Simulation summary

| Compound | Space group | Case | Method | Remark | Formation energy E_f [eV] |
|---|---|---|---|---|---|
| Ba₂RhIr₃Sn₄ | P4̄m2 | neutral point defect Rh_Sn (site 1 of 3), 30-atom supercell, elemental reference states | r²SCAN+SOC | doubtful: it includes the strain energy of another functional's geometry | 1.45 |
| ordered In₀.₃₇₅Ga₀.₆₂₅As | R3m | neutral point defect V_As (site 3 of 8), 48-atom supercell, elemental reference states | r²SCAN+D4+SOC | doubtful: it includes the strain energy of another functional's geometry | 3.68 |
| Sc₂Zn₃Si | Fmmm | neutral point defect V_Si, 36-atom supercell, elemental reference states | SG4 | doubtful: it includes the strain energy of another functional's geometry | 2.58 |
| K₃TaSeTe₃ | R3m | neutral point defect Te_Ta, 32-atom supercell, elemental reference states | vdW-DF-cx | doubtful: it includes the strain energy of another functional's geometry | 2.01 |
| MgHf₂Pd₉ | P4/mmm | neutral point defect Mg_Hf, 24-atom supercell, elemental reference states | PBEsol | - | 1.96 |
| RhCo₂Al₄ | R3̄m | neutral point defect V_Co, 28-atom supercell, elemental reference states | r²SCAN+rVV10 | - | 0.52 |
| Hf₂TiNi₄Ge₄ | Immm | neutral point defect V_Hf, 33-atom supercell, elemental reference states | PBEsol | - | 3.80 |
| Hf3Ta4C7 | C2/m | neutral Ta vacancy (site 2 of 2), 42-atom cell, from the pure elements | HSE06 | doubtful: it includes the strain energy of another functional's geometry | 4.87 |
| WTiSi₃C₅ | P3m1 | neutral point defect V_Si (site 3 of 3), 40-atom supercell, elemental reference states | r²SCAN-L | doubtful: it includes the strain energy of another functional's geometry | 4.59 |
| La₃VAlS₇ | P6₃ | neutral point defect v_S (site 1 of 3), 24-atom supercell, elemental reference states | HSE06 | not the ground state; doubtful: it includes the strain energy of another functional's geometry | 4.23 |
| ordered Sc₀.₄Ga₀.₂Al₀.₄N | R3̄m | neutral point defect Al_Ga, 40-atom supercell, elemental reference states | rev-vdW-DF2 | doubtful: it includes the strain energy of another functional's geometry | -2.51 |
| Cd₂Zn₅S₇ | R3m | neutral point defect Hᵢ, 42-atom supercell, elemental reference states | r²SCAN+D4 | doubtful: it includes the strain energy of another functional's geometry | 2.38 |
| BaBr₂F₈ | I4̄ | neutral point defect V_Br, 44-atom supercell, elemental reference states | PBEsol | - | 5.24 |
| Hf₃Ir₂Au₃ | P6̄2m | neutral point defect V_Ir, 24-atom supercell, elemental reference states | vdW-DF2 | doubtful: it includes the strain energy of another functional's geometry | 1.27 |
| PdAu₂In | I4̄m2 | neutral point defect Pd_In, 32-atom supercell, elemental reference states | HSE06 | doubtful: it includes the strain energy of another functional's geometry | 0.39 |
| Ga₆PSb₅ | Pmm2 | neutral point defect Sbᵢ, 24-atom supercell, elemental reference states | HSE06 | doubtful: it includes the strain energy of another functional's geometry | 3.68 |
| InAlAsSb | Pmmn | neutral In-on-As antisite, 32-atom cell, from the pure elements | MS-PBEl | doubtful: it includes the strain energy of another functional's geometry | 0.19 |
| LaRuNAs | P4/nmm | neutral point defect Laᵢ, 32-atom supercell, elemental reference states | PET-OMAD-S (machine-learned potential) | - | 1.48 |
| ordered Mg₀.₂₅Cd₀.₇₅S₀.₅Se₀.₅ | Amm2 | neutral point defect V_S (next to 4 Cd), 32-atom supercell, elemental reference states | PBEsol | - | 2.64 |
| Co₃Ni₅ | Pmm2 | neutral point defect Co_Ni (site 4 of 5), supercell size: 32 atoms, chemical potential limit: Co-rich | r2SCAN | - | -0.13 |
| Cd₄Zn₃S₅Te₂ | R3m | neutral point defect Te_Cd (site 2 of 4), 42-atom supercell, elemental reference states | GAM | doubtful: it includes the strain energy of another functional's geometry | 3.13 |
| ordered In₀.₇₅Ga₀.₂₅Te₀.₂₅S₀.₇₅ | Pm | neutral point defect V_In (next to 1 Ga, 1 S and 4 Te), 32-atom supercell, elemental reference states | LDA | doubtful: it includes the strain energy of another functional's geometry | 2.44 |
| Mg₃Cd₃S₅Te | Cm | neutral point defect Mg_Cd (site 3 of 3), 36-atom supercell, elemental reference states | LDA | doubtful: it includes the strain energy of another functional's geometry | -1.58 |
| GaAl₂N₂P | P3m1 | neutral point defect V_N (next to 1 Al and 3 Ga), 24-atom supercell, elemental reference states | r²SCAN-L | doubtful: it includes the strain energy of another functional's geometry | 2.99 |
| Zn₇S₄Se₃ | R3 | neutral point defect Se_S (site 1 of 2), 28-atom supercell, elemental reference states | PET-MAD-S 1.6 (machine-learned potential) | - | 0.33 |
| InGa₃Al₂N₆ | P2 | neutral point defect V_N (next to 1 Al, 2 Ga and 1 In), 24-atom supercell, elemental reference states | r2SCAN | - | 3.68 |
| Y₂PtGa₈ | P4/mmm | neutral point defect V_Pt, 44-atom supercell, elemental reference states | r²SCAN+SOC | doubtful: it includes the strain energy of another functional's geometry | 2.73 |
| LaTi₂FeO₆ | R3 | neutral point defect Ti_La, 40-atom supercell, elemental reference states | PBEsol | - | 1.93 |
| AlGeTe3 | - | neutral Al vacancy in a sheet, 40-atom cell, from the pure elements | r2SCAN | - | 3.52 |
| FeNi₂ | P6̄2m | neutral point defect Hᵢ, supercell size: 27 atoms, chemical potential limit: Fe-rich | MACE-MPA-0 (machine-learned potential) | - | 0.01 |
| Ti₂InS | R3m | neutral point defect V_In, 28-atom supercell, elemental reference states | PBEsol | - | 2.48 |
| CsGaBr4 | Pnma | neutral Ga vacancy, 24-atom cell, from the pure elements | LDA | doubtful: it includes the strain energy of another functional's geometry | 5.01 |